Computed values

We ran r2SCAN+D3(BJ)-ATM on B_Si in C₄Hf₂SiZr (space group P3m1, No. 156) (site fraction 1/4) and found that its substitution energy is 1.96 eV.

We ran HSEsol on FeMn₅Ni₆ (space group C2/m, No. 12) (remark: doubtful: it includes the strain energy of another functional's geometry) and found that its energy of mixing from NiFe and NiMn in the P2/m structure is 8.245 meV/atom.